Computed values

Si₂H₆* → SiH₃SiH₂* + H* on tetragonal MoSi₂(112), Si-terminated, 2.4 (CH₃)₃CN nm⁻² precoverage, slab area 1.65 × 10⁻¹⁴ cm² per cell
functional: rev-vdW-DF2
remark: this method missed its lab check on clean surfaces' barriers
activation energy (E_a) relative to the adsorbed reactant state: 0.77 eV
activation energy of the reverse reaction from the separately adsorbed products: 1.57 eV
TS energy vs. gas-phase reactant: 0.43 eV

reaction SiCl4* → SiCl3* + Cl* on Si-terminated MnP-type RhSi(011) (axes b < a < c) precovered with 3.8 CH2CHCH2 per nm², slab area 1.58 × 10⁻¹⁴ cm² per cell
functional: r2SCAN+rVV10//rev-vdW-DF2
remark: the same calculation in rev-vdW-DF2 missed its lab check on clean surfaces' barriers; the layer rearranges into a lower form than its reference; counts from the reactant's rearranged layer; the top may be too high, as its layer is in a higher form than the reactant's; the barrier may be too low, as DFT didn't follow the whole path
activation energy (E_a) relative to the adsorbed reactant state: 1.99 eV

reaction SiH* → H* + Si* on Si-terminated Mo3Si(110) precovered with 4.4 Cl per nm², slab area 1.35 × 10⁻¹⁴ cm² per cell
functional: r2SCAN+rVV10//rev-vdW-DF2
remark: the same calculation in rev-vdW-DF2 missed its lab check on clean surfaces' barriers
activation energy (E_a) relative to the adsorbed reactant state: 0.53 eV
activation energy of the reverse reaction from the separately adsorbed products: 0.22 eV

reaction Ru(C6H6)(chd)* → Ru(C6H6)* + chd* on Ru(10-15) precovered with 5.9 NH per nm², 1.69 nm² cell, chd: 1,3-cyclohexadiene
functional: r2SCAN+rVV10//rev-vdW-DF2
remark: the same calculation in rev-vdW-DF2 missed its lab check on clean surfaces' barriers; the layer rearranges into a higher form than its reference, and a lower one may exist; the barrier may be far too high, as the path may not begin at the reactant's lowest pose; the search may have missed a lower arrangement of the layer; DFT didn't follow the whole path
activation energy (E_a) relative to the adsorbed reactant state: 0.92 eV